DFT results

We ran RPBE//rev-vdW-DF2 on the reaction TiBr4* → TiBr3* + Br* on Si-terminated C54-TiSi2(111) precovered with 8.8 Si per nm² (1.36 nm² cell) (remark: the reactant is unbound in this method, so this means little) and found that its activation energy (Ea) relative to the adsorbed reactant state is 0.43 eV.